Compound  Space group  System  Theory  Remark  Result
clean m-HfO2(001)  -  C atom (in C2H5; bonded to 3 H and C) of reacted AlEt3 (split into C4H10Al (on Hf and O) and C2H5 (on Hf)), at a coverage of 0.95/nm²  PBEsol ΔSCF on r2SCAN+rVV10 geometries  its lab check passed, but had no case like this; the surface is metastable, as it has a lower form; other products may be lower  binding energy E_b of the carbon 1s level with respect to the vacuum level of the surface without adsorbates (calibrated to one measured line) 289.59 eV
clean β-Si3N4(0001) slab  -  F atom (in CHF; bonded to C) of reacted CHF3 (split into CHF (on N) and 2 × F (on Si)), at a coverage of 0.67/nm²  r2SCAN ΔSCF on r2SCAN+rVV10 geometries  not checked against measurements; the surface is metastable, as it has a lower form; other products may be lower  initial-state contribution to the F 1s core-level shift relative to F bonded to C in gas-phase CHF3 1.51 eV
alpha-Al2O3  -  nearest-neighbor Hf_Al–O_i pair, charge -1, C1 symmetry, local vibrational mode: the highest of 3  DFT (r2SCAN)  its lab check passed, but had no case like this  mode frequency (harmonic) 996 1/cm; harmonic wavenumber for a supercell of 80 lattice sites with single-k-point sampling 998 1/cm; ω_harm (¹⁶O→¹⁸O at defect O) 979 1/cm
orthorhombic IrSi  Pnma, No. 62  vacancy-mediated iron diffusion, at an Ir lattice site with a paired Ir vacancy, cell axes ordered b < a < c, rich limits bounded by the pure elements or by spontaneously forming vacancies, no competing compounds included  RPBE on r2SCAN geometries  the same calculation in r2SCAN missed its lab check; an upper bound; diffusion in real samples may be far faster  activation energy of diffusion with equilibrium vacancies, Ir-rich 4.22 eV; activation energy of diffusion with equilibrium vacancies, Si-rich 2.89 eV
cubic Dy2O3  Ia-3, No. 206  Ta_Dy center, 24d Wyckoff site, 6-fold oxygen coordination, average distance 2.28 Å, chemical potentials equal to those of the pure elements  r2SCAN with HSE06 band edges  the guest's 4f shell is frozen; not checked against measurements  formation energy with the Fermi level at midgap 0.80 eV
gas-phase dissociative ionization e⁻ + Hf(NiPr2)(OMe)3 → Hf(NiPr2)(OMe)2 + OCH3⁺ (rearranged) + 2 e⁻  -  -  ωB97M-V//ωB97X-D3(BJ)  not checked against measurements  thermochemical reaction threshold ΔE(0 K) 12.33 eV
B1 MgO  -  Re_Mg center, charge +2, spin 3/2, about Oh symmetry, nucleus: Re with 6 O at 2.04 Å, part of the defect and with the most spin  DD-PBE0 on HSE06 geometries  transition-metal guests' couplings missed their lab check; the orbital term is left out, and may be large  anisotropic ¹⁸⁷Re hyperfine constant b (A∥ = a + 2b) 0.00 MHz
a regular Si-Si bond with added 2 H near the interface of SiO2 on relaxed Si0.25Ge0.75(001)  -  0.7 Å into the Si0.25Ge0.75 from interface 2  DFT (r2SCAN)  one site in one model; shallow levels aren't counted  q (E_VBM ≤ E_F ≤ E_CBM, Si0.25Ge0.75) 0.00 e
oxygen interstitial close to the amorphous Al2O3/amorphous InGa3Zn2O8 interface  -  1.9 Å into the amorphous InGa3Zn2O8 from interface 1, bonded to 2 Ga + 1 Zn at charge +1, bonded to 1 Ga + 1 In + 1 Zn at charge -2  hybrid DFT (HSE06)  one site in one model; includes a wider rearrangement of the stack; the defect moves or rebonds away from this site; not converged with the cell's size; this method missed its lab check; includes rebonding  configuration-coordinate difference ΔQ between the 0 and -2 charge states 22.3 amu^½ Å
(0001) LaF3 surface  -  top La atom (originally bonded to 9 F) carrying 1 CF3COO (the surface has 1 F fewer), 1.33 nm² surface cell  r2SCAN+rVV10  -  Bader charge on La 2.39 e; Σq_Bader over the ligands -0.81 e; displacement of the La atom toward the vacuum 0.07 angstrom; minimum La-surface bond length 2.39 angstrom; N_b(La–surface), remaining 9
4H-SiC  -  nearest-neighbor Sc_Si–Si_C pair, 4H polytype, charge +3, Cs symmetry, local vibrational mode: the highest of 3, mostly of atoms other than the defect's Si, in a phonon gap  DFT (r2SCAN)  its lab check passed, but had no case like this  mode frequency (harmonic) 699 1/cm; ω_harm (defect ²⁸Si → ³⁰Si) 699 1/cm
H–Si(100)(2×1) with one Si–H bond per dimer atom  -  band of the bend of CH bonded to two C and Si (mixed with the C-C stretch of CH bonded to two C; the 2nd highest in wavenumber of 3 such; one mode per cell) at the reacting site after the step Si-H* + CoCp2 → Si-C5H5* + CoH(C5H5), cell area 1.2 nm²  DFT-PBEsol  not checked against measurements; the product may have lower forms; rough, from few k-points  IR intensity per cell summed over both in-plane directions 8.5 km/mol
the first transition state in the aqueous oxidation of the Ge-Si bond of GeH2(SiH3)-SiH3 (a cluster model of SiGe) by H2O2  -  6 further explicit waters, etchant at 1 mol/L, multistep oxidation; at this point: Si-O forms  ωB97M-V/SMD//B3LYP-D4  -  Wiberg bond order (WBO) of the germanium–silicon bond to the leaving group 0.97; q_IAO(central Ge) 0.04 e; charge of the departing Si atom in the intrinsic atomic orbital basis 0.48 e
amorphous In-Ga-Zn oxide (In:Ga:Zn = 1:2:1)  -  Ga atom (bonded to 4 O at 1.82 to 1.90 Å) (the lower in coupling of 2 such), defect-free, quenched sample 6  r2SCAN with semicore states  such values missed their lab check; a learned potential made the glass  ⁷¹Ga quadrupole coupling C_Q (eQV_zz/h) 14.9 MHz
alpha-BeO  -  F_O center, net magnetization 1 μB (q = 0), 0 μB (q = -1)  DD-r2SCAN  one charge is never the lowest (negative U)  ε(0/-1) − E_v 8.75 eV; E_c − ε(0/-1) 2.96 eV
wurtzite AlN  P63mc, No. 186  nearest-neighbor Y_Al–N_i pair, in the q = -3 charge state  DFT (r2SCAN)  such values missed their lab check  initial-state N 1s core-level shift ΔE_B with respect to the perfect crystal for the atom at 1.1 Å from the defect centre -3.17 eV; initial-state N 1s core-level shift ΔE_B with respect to the perfect crystal for the atom at 2.1 Å from the defect centre -2.73 eV; initial-state chemical shift of the N 1s binding energy with respect to the defect-free host, averaged over 2 atoms located 2.3 Å from the center of the defect -2.10 eV; initial-state chemical shift of the N 1s binding energy with respect to the defect-free host, averaged over 2 atoms located 3.0 Å from the center of the defect -2.75 eV; initial-state N 1s core-level shift ΔE_B with respect to the perfect crystal for the atom at 3.1 Å from the defect centre -1.77 eV; initial-state N 1s core-level shift ΔE_B with respect to the perfect crystal for the atom at 3.3 Å from the defect centre -1.80 eV
protolytic elimination of C2H6 from Zn(C2H5)(OH) + H2O to form Zn(OH)2 in the gas phase  -  -  PW6B95-D3(BJ)//ωB97X-D3(BJ)  the same calculation in ωB97M-V missed its lab check on activation energies  298 K activation enthalpy for the singlet channel measured from the separated-reactant asymptote 85.6 kJ mol⁻¹
amorphous Ga-Zn mixed oxide with a molar Ga-to-Zn ratio of 5:1  -  Ga atom (bonded to 4 O; 3.75 Å from the defect) at an O vacancy holding two H (charge +2; as one H on metal and a hydroxyl; the missing O was bonded to 3 Ga; nearest metals Ga at 1.8 Å, Ga at 1.8 Å, Ga at 2.5 Å, Ga at 3.3 Å and Ga at 3.4 Å)  DFT (r2SCAN)  not checked against measurements; a learned potential made the glass; without the cell's charged background, about 0.2 eV higher per unit of positive charge; with the core hole its sign may differ  initial-state Ga 1s core-level binding energy shift relative to the Ga average in the defect-free film -0.28 eV; Ga 1s binding energy shift in the initial-state approximation, relative to the same atom without the defect 0.03 eV
Si0.5Ge0.5(100) surface with OH bound to the Si atom and H to the Ge atom of each dimer, on alternating sides of the row  -  Ru atom (bonded to 4 O) of intact adsorbed RuO4, at a coverage of 0.82/nm²  r2SCAN on r2SCAN+rVV10 geometries  one random arrangement of the alloy; at best metastable, as a reacted form is lower; a bond of the surface opens; less sure, as electrons probably drifted into a level that the hole pulls down  final-state partial charge on Ru from Bader analysis, including the charge of the core hole 1.46 e; Bader electron gain ΔN of the adsorbate in response to core ionization (overestimates the transferred charge) 0.68
amorphous Ga-Zn mixed oxide with a molar Ga-to-Zn ratio of 1:1  -  Ga atom (with a share of the trapped electrons; neighbours O at 1.87, 1.88 and 2.03 Å; H at 1.99 Å; nearest metal Zn at 2.40 Å; 1.72 Å from the defect) at an O vacancy holding one H (charge -1; as H on metal; the missing O was bonded to 2 Ga and 1 Zn; nearest metals Ga at 1.7 Å, Ga at 2.0 Å, Zn at 2.2 Å, Ga at 3.6 Å and Ga at 3.6 Å)  DFT (r2SCAN)  not checked against measurements; a learned potential made the glass; metals trap two of the electrons; without the cell's charged background, about 0.2 eV higher per unit of positive charge; with the core hole its sign may differ  initial-state Ga 1s core-level binding energy shift relative to the Ga average in the defect-free film -0.04 eV; Ga 1s binding energy shift in the initial-state approximation, relative to the same atom without the defect -0.09 eV
amorphous In-Zn mixed oxide with a molar In-to-Zn ratio of 2:1  -  O atom (neighbours In at 2.06 Å (which has 5 O), In at 2.08 Å (5 O), In at 2.09 Å (4 O); 2.54 Å from the defect) at an O vacancy with one H 3.3 Å away (charge -1; as H on metal; the missing O was bonded to 3 In and 1 Zn; the metals nearest to the vacant site are In at 1.8 Å, In at 1.9 Å, In at 2.0 Å, In at 3.4 Å and In at 3.5 Å)  LAK ΔSCF on r2SCAN geometries  not checked against measurements; a learned potential made the glass; metals trap two of the electrons, and in HSE06 such forms are almost never as stable as charge +1; without the cell's charged background, about 0.2 eV higher per unit of positive charge  O 1s core-level binding energy shift relative to the O average in the defect-free film -0.87 eV
wurtzite GaN  P63mc  Cd on Ga's site next to a vacancy of Ga, net spin 2 μB at charge +2 and 1 μB at charge +1  DFT (r2SCAN)  the same atoms are lower as another defect; one charge would lose its carrier to a band; such barriers missed their lab check, and real ones can be far lower  hole capture barrier E_b (classical, CCD, initial charge state q = +1) 0.13 eV
zincblende GaSb  -  H_i center, charge state -1, free-carrier scattering neglected, defect concentration 1 × 10²⁰ cm⁻³  r2SCAN + T-matrix and Boltzmann transport  this method missed its lab check on dopants that give free carriers; the defect's scattering is probably a little low  mean defect scattering rate of 0.5 THz phonons 0.098 ns⁻¹; mean defect scattering rate of 1 THz phonons 2.9 ns⁻¹; mean defect scattering rate of 1.5 THz phonons 48 ns⁻¹; mean defect scattering rate of 2 THz phonons 51 ns⁻¹; mean defect scattering rate of 3 THz phonons 37 ns⁻¹
quartz (SiO2)  P3221, No. 154  nearest-neighbor Sn_Si–Cu_i pair, lowest-energy configuration for each charge state  DFT (r2SCAN)  not checked against measurements  ε(+2/+1) − E_v 0.84 eV; pressure coefficient of the (+2/+1) transition level relative to the valence band maximum 57 meV/GPa; pressure coefficient of the (+2/+1) transition level relative to the conduction band, as depth below the CBM 36 meV/GPa